DFT results

Compound  System  Method  Remark  Adsorption energy before reaction (negative if bound) [eV]  Reaction energy (from the separated reactants to the separated products) [eV]  Reaction energy (from the separated reactants to the adsorbed products, before desorption) [eV]  Desorption energy of the gaseous product [eV]
H-terminated Si(111)  reaction GeH4(g) + H* → GeH3* + H2(g) (exchange with a surface group; the molecule's Ge atom gives one of its own H atoms to the leaving group, and takes the surface's) at a surface Si atom, 1.15 nm² simulation cell  ωB97M-V//r2SCAN+rVV10  not checked against measurements  -0.17  -0.29  -0.33  0.04